{"formula": "Zn_Ga near the Al2O3/cation-terminated In0.5Ga0.5As(001) interface", "case": "3.4 Å inside In0.5Ga0.5As from interface 1, the cation-terminated top In0.5Ga0.5As (001) surface capped by Al2O3", "xc": "DFT-HSE06", "remark": "one site in one model; one charge is only metastable; this method missed its lab check", "defect transition level (+1/-1) above EV of In0.5Ga0.5As [eV]": -0.15}